Task: estimate the HSE06+D3 result for cubic Mg3VS4 [Pm-3m].
Answer: largest atomic moment 2.47 μB, magnetisation 0.00 T and lead of parallel spins over the best other order -89 meV per magnetic atom

Q: What does r²SCAN+U give for CuHgF5 [C2/c]?
A: The largest atomic moment is 1.16 μB, the magnetisation is 0.00 T and the lead of parallel spins over the best other order is -100 meV per magnetic atom.

Task: estimate the r2SCAN result for tetragonal Co3PtGa4 [P4/mmm].
Answer: largest atomic moment 1.22 μB, magnetisation 0.04 T, size of the spin polarisation at Fermi level 11 % and lead of parallel spins over the best other order -10 meV per magnetic atom

Task: estimate the r2SCAN result for hexagonal V4P3N [P6_3/mmc] (remark: the magnetic order is undecided).
Answer: largest atomic moment 0.25 μB, magnetisation 0.00 T, size of the spin polarisation at Fermi level 0.00 % and lead of parallel spins over the best other order 0.0 meV per magnetic atom